Compound	Space group	Case	Theory	Remark	Result
MgNi2GeO5	C2/m	-	r2SCAN+U	-	volume 9.9 Å³ per atom
SbSe2	C2/m	-	r2SCAN+rVV10	-	calculated least direct gap 0.33 eV
Mn3Zn	P4/mmm	-	r²SCAN	-	volume 14.5 Å³ per atom
SnS3	P1	-	r2SCAN+rVV10	-	calculated band gap 1.00 eV
Cu2Al2O5	R-3m	-	r²SCAN	-	density 4.75 g/cm³; energy above competing phases 236 meV/atom; cohesive energy 5.19 eV/atom; states at Fermi level 0.13 per eV per atom
NbSbSe4	P-6m2	-	r2SCAN+rVV10	-	calculated band gap 0.00 eV
Cu6GeWS8	F-43m	-	r²SCAN	-	formation energy -0.48 eV per atom
half-Heusler TiIrAs	F-43m	-	r²SCAN	-	shear modulus 70 GPa; Young's modulus 186 GPa
GaNbO2F4	C2	no spin	r2SCAN+U+rVV10	-	formation energy -3.02 eV per atom
ordered CdTe0.5Se0.5	P-4m2	-	r2SCAN+rVV10	-	shear modulus 14 GPa; Young's modulus 38 GPa
Li2Pt5Al	Pbam	-	r²SCAN	-	bulk modulus 178 GPa
Ca2ReO4	Pbca	-	HSE06	-	calculated least direct gap 2.82 eV; density 6.07 g/cm³; energy above competing phases 57 meV/atom
PbHfF8	I-4m2	-	r²SCAN	-	formation energy -3.04 eV per atom
GaSnSb	P6_3/mmc	(11-22) slab	r2SCAN+rVV10	-	surface energy 0.68 J/m²
Co2Ni	P-3m1	(01-11) slab	r2SCAN+rVV10	-	work function 5.06 eV
MgNiZrO4	P1	-	r2SCAN+U	the magnetic order is undecided	largest atomic moment 1.68 μB; magnetisation 0.30 T; lead of parallel spins over the best other order 0.0 meV per magnetic atom